Q: What does harmonic transition-state theory on r2SCAN+rVV10//rev-vdW-DF2 give for HCHO(ads) → HCO(ads) + H(ads) on Ru(0001) at a CH2CHCHCH2 precoverage of 2.0 nm⁻² (surface cell area 1.02 nm²) (remark: the same calculation in rev-vdW-DF2 missed its lab check on clean surfaces' barriers)?
A: The log10 of the forward rate constant in s⁻¹ at 200 °C is 12.8, the log10 of the forward rate constant in s⁻¹ at 300 °C is 12.9 and the log10 of the forward rate constant in s⁻¹ at 400 °C is 12.9.

Q: What does harmonic transition-state theory on optB88-vdW//rev-vdW-DF2 give for the reaction Ir(hfac)(CO)2* + O* → Ir(hfac)(CO)* + CO2* on Ir(211) (hfac: hexafluoroacetylacetonate) (remark: the same calculation in rev-vdW-DF2 missed its lab check on barriers; only an estimate, as no saddle converged)?
A: The log10 of the forward reaction rate per site in s⁻¹ at unit coverages and 200 °C is -6.5, the log10 of the forward reaction rate per site in s⁻¹ at unit coverages and 300 °C is -3.1, the log10 of the forward reaction rate per site in s⁻¹ at unit coverages and 400 °C is -0.7 and the log10 of the reverse rate coefficient in s⁻¹ per surface site at 300 °C, for unit coverages of the reacting species is 2.1.

Q: What does harmonic transition-state theory on optB88-vdW//rev-vdW-DF2 give for the reaction Rh(C2H4)2(acac)* → Rh(C2H4)2* + acac* on Rh(211) precovered with 5.6 Al per nm² (1.78 nm² cell, acac: acetylacetonate) (remark: the same calculation in rev-vdW-DF2 missed its lab check on clean surfaces' barriers; it may split as it lands; may be too fast, as any rise to the separated fragments isn't counted)?
A: The log10 of the forward rate constant in s⁻¹ at 200 °C is 11.0, the log10 of the forward rate constant in s⁻¹ at 300 °C is 11.2 and the log10 of the forward rate constant in s⁻¹ at 400 °C is 11.4.

Q: What does harmonic transition-state theory on RPBE//rev-vdW-DF2 give for the reaction MoHCp(CO)3* + O* → MoH(cyclo[CCHCHCHCH])(CO)3* + OH* on Mo(110) precovered with 11.4 O per nm² (surface cell area 1.75 nm²) (remark: a bond is so stretched that an adsorbate may be little more than its pieces; it may split as it lands; the layer rearranges into a lower form than its reference; the layer has a lower arrangement that the search missed; the barrier may be far too high, as the path may not begin at the reactant's lowest pose; the layer rearranges into a higher form than its reference, and a lower one may exist; may be too fast, as any rise to the separated fragments isn't counted)?
A: The log10 of the forward reaction rate per site in s⁻¹ at unit coverages and 200 °C is -16.2, the log10 of the forward reaction rate per site in s⁻¹ at unit coverages and 300 °C is -11.2 and the log10 of the forward reaction rate per site in s⁻¹ at unit coverages and 400 °C is -7.7.